Formula & Symmetry & Functional & Highest principal refractive index at 450 nm \\
\hline
MgC2 & P42/mnm & r2SCAN with the gap of HSE06, with independent particles & 2.19 \\
wolframite-type gallium orthotantalate & - & r2SCAN with the gap of HSE06, with independent particles & 2.21 \\
bismuth orthoniobate & P2/c & r2SCAN with the gap of HSE06, with independent particles & 2.86 \\